{"compound": "Mg2PtPd", "space_group": "Cmmm", "method": "LAK", "DOS near EF (about ±0.4 eV) [states/eV per atom]": 0.222}
{"compound": "LaNiN", "space_group": "P42/mmc", "method": "MS0", "DOS near EF (about ±0.4 eV) [states/eV per atom]": 0.343}